Calculated properties

Compound	Case	Method	net Bader charge on Be in the ground state [e]
monoclinic gallia	In_Ga–Be_Ga complex, charge -1, on the Ga site with 4 O at 1.84 to 1.87 Å and the Ga site with 6 O at 1.94 to 2.07 Å, atom: Be with 4 O at 1.65 to 1.80 Å, part of the defect	r2SCAN meta-GGA	1.74